With r2SCAN-L, we obtain for SnAgCa2 (Fm-3m) an average volume per atom of 27 Å3/atom.
Calculations on In2Al3P2Sb3 (R3m) with HSE06 yield a computed E_gap of 0.5 eV.
With rigid-ion Morse (force field), we obtain for GeSiO4 (I41md) (uniaxial strain ∥ [110]: +2%, transverse dimensions constant) an energy relative to the unstrained structure of 4.643 meV per atom and a stress along the uniaxial loading direction (positive for tension) of 8.143 GPa.
Calculations on LaSc3GaN5 (R3m) with PET-OMat-S (machine-learned potential) yield a G_H of 47.01 GPa, an isotropic Young's modulus in the Voigt–Reuss–Hill (VRH) scheme of 129.1 GPa, a C11 of 281.6 GPa, a C12 of 128.0 GPa, a C13 of 86.24 GPa and a C33 of 357.4 GPa.
With PBEsol, we obtain for AlAuTi (P63/mmc) (remark: without LO-TO splitting) a top zone-centre optical mode of 332 cm^-1.
Calculations on TiNbMo4 (F-43m) with SevenNet-0 (machine-learned potential) yield a lowest zone-center optical phonon frequency (negative if imaginary) of 44.77 cm^-1.
With PET-OMat-S (machine-learned potential), we obtain for CuNiCaSi (P63mc) (remark: without LO-TO splitting) a top zone-centre optical mode of 358 cm^-1.
Calculations on Mg3Au2Ag3 (P-62m) with r2SCAN yield a basal-plane ρ_e-ph at room temperature of 7.801 μΩ-cm, a phonon-limited electrical resistivity ρ_c at room temperature of 7.124 μΩ-cm, a total EPC strength λ of 0.283 and a mean free path of electrons at room temperature of 17.07 nm.
Calculations on Ca2Sr2Rb3CsAs4 (Fmm2) with r2SCAN yield a lowest zone-center optical phonon frequency (negative if imaginary) of 29.68 cm^-1, a one-third of the trace of the high-frequency dielectric tensor of 5.321 and a mean long-wavelength refractive index of 2.307.
Calculations on Pt3Pd3GeSi2 (P-6) with r2SCAN yield a density of states within about 0.2 eV of the Fermi energy of 0.184 states/eV per atom.
With vdW-DF-cx, we obtain for W2IrPt (Cmmm) a density of states within about 0.2 eV of the Fermi energy of 0.595 states/eV per atom, an average band velocity magnitude at E_F of 4.784 10⁵ m/s and a ΔE (vs. Pmm2 phase) of 55.65 meV per atom.
With MACE-MPA-0 (machine-learned potential), we obtain for Sn2ZrCaO7 (C2) a lowest zone-center optical phonon frequency (negative if imaginary) of 59.87 cm^-1.
Calculations on In5Sr (P6/mmm) (+2.25% [11-20]/[0001] shear strain) with HSE06 yield a lowest zone-center optical phonon frequency (negative if imaginary) of 38.99 cm^-1.
Calculations on Ru2Sc3Al (P4/mmm) with PET-OMat-S (machine-learned potential) yield an average volume per atom of 18 Å3/atom.
With PET-OMat-S (machine-learned potential), we obtain for Al2ZrZn3Ir6 (Immm) (-1.5% isotropic strain within the (100) plane) an average volume per atom of 14 Å3/atom.
Calculations on Ti3Si5C8 (P3m1) with HSE06 yield a computed direct gap E_g,dir of 1.388 eV.